First-principles data

| compound | system | functional | remark | common logarithm of the rate coefficient in s⁻¹ for crossing the barrier from the adsorbed state at 25 °C | common logarithm of the rate coefficient in s⁻¹ for crossing the barrier from the adsorbed state at 250 °C | common logarithm of the rate coefficient in s⁻¹ for crossing the barrier from the adsorbed state at 600 °C |
|---|---|---|---|---|---|---|
| β-Si₃N₄(101̄0) with surface group densities of 4.5 nm⁻² for NH₂ and 4.5 nm⁻² for NH | etch step (*N)3Si(NH2) + HCl(g) → (*N)2SiCl(NH2) + *NH (HCl breaking the Si-N back bond), 1.32 nm² supercell | transition-state theory on rev-vdW-DF2//r²SCAN+rVV10 | r2SCAN+rVV10 missed its lab check on barriers; a higher saddle may lie on the way; a proton is already shared or passed in the adsorbed state; the saddle covers only a later part of the step | -23.6 | -8.1 | 0.2 |